Simulation summary

Compound & Space group & Case & Method & Result \\
\hline
C3 Si1 Ta2 Zr2 & R3m & lattice fixed to that of Ta$_2$Nb$_2$C$_3$Si & DFT (LDA) & mean distance to the closest neighbouring atom 2.242 angstrom; avg. 1NN shell distance (Zr site) 2.243 angstrom \\
Ge1 Sn1 & F$\bar{4}$3m & - & GFN1-xTB (tight binding) & structural energy difference relative to the P3m1 form -41.56 meV per atom \\
GeZr2SiO8 & Imm2 & - & DFT-r2SCAN & relative energy vs. the Cmm2 ordering with 60% heteroatomic pairs 4.879 meV per atom \\
Cu1 Ni2 Sn1 & P3m1 & biaxial ε$_∥$ = -4.5%, (0001) plane & DFT-PBE & a 4.049 angstrom; lattice constant c 10.90 angstrom; density ρ 9.646 g/cm3; mean distance to the closest neighbouring atom 2.485 angstrom; minimum first-shell coordination distance d$_{min}$ of Sn 2.489 angstrom; maximum first-shell bond length around tin 3.026 angstrom \\